DFT results

Calculations on NiAlP (I4/mmm) with HSE (remark: doubtful: it includes the strain energy of another functional's geometry) yield a formation energy of -0.45 eV/atom.